Q: What does DFT (PBEsol) give for trigonal potassium hexahydridosilicate (K2SiH6) (space group P-3m1)?
A: The bulk modulus is 21 GPa.

Task: estimate the HSE06+D3(BJ) result for a S-on-O substitution (SO) in triclinic H4CdCN2OCl2 (space group P-1) (1-in-4 replacement).
Answer: calculated widest gap near the Fermi level 4.362 eV and calculated gap between filled and empty levels 4.362 eV

Q: What does HSE06 hybrid DFT give for neutral antisite La on the Pt sublattice (LaPt) (site 1 of 3) in tetragonal La2Pt4GeSi3 (space group P-4m2) (30-atom supercell, referenced to the pure elements) (remark: doubtful: it includes the strain energy of another functional's geometry)?
A: The formation energy is 2.57 eV.

Q: What does DFT (PBEsol) give for a N-on-O substitution (N_O) (site 2 of 2) in inverse trirutile WV2O6 (8.33% N substitution)?
A: The density of states within about 0.4 eV of the Fermi level is 0.517 states/eV per atom, the spin polarisation near the Fermi level is 57.29 %, the net spin moment of the cell is 6.818 μB and the largest spin moment on one atom is 1.260 μB.

Q: What does DFT (PBEsol) give for the neutral Ni vacancy (VNi) (site 2 of 3) in monoclinic Co5Ni3Si4 (space group Pm) (24-atom supercell, referenced to the pure elements)?
A: The formation energy is 1.29 eV.

Q: What does r2SCANh give for the neutral F vacancy (VF) in cubic Rb2MgMnF6 (space group Fm-3m) (40 atoms/cell)?
A: The calculated widest gap near the Fermi level is 2.447 eV, the calculated gap between filled and empty levels is 1.830 eV, the net spin moment of the cell is 19 μB and the largest spin moment on one atom is 4.469 μB.

Q: What does DFT (PBEsol) give for orthorhombic Sr3Al2SnGe (space group Imm2)?
A: The volume is 29.2 Å³/atom.

Q: What does r2SCAN+rVV10 give for the (10-10) surface of rhombohedral AgSnCl3 (space group R-3) (film thickness 4.1 Å)?
A: The ionization energy is 6.47 eV.

Q: What does AM05 give for the neutral Rh vacancy (VRh) in rhombohedral Ca2RhAl3 (space group R-3m) (24-atom supercell, referenced to the pure elements) (remark: doubtful: it includes the strain energy of another functional's geometry)?
A: The formation energy is 2.31 eV.

Q: What does r2SCAN meta-GGA give for a neutral Zn vacancy in H2ZnSO5 (space group C2/c) (36-atom cell, from the pure elements)?
A: The formation energy is 7.30 eV.

Task: estimate the DFT (PBEsol) result for monoclinic LaY5N6 (space group C2/m).
Answer: lattice constant a 6.037 Å, lattice constant b 10.46 Å and lattice constant c 6.030 Å

Q: What does HSE06 hybrid DFT give for the neutral Ba self-interstitial (Ba_i) in cubic barium silicide (24 atoms/cell)?
A: The calculated gap between filled and empty levels is 0.000 eV.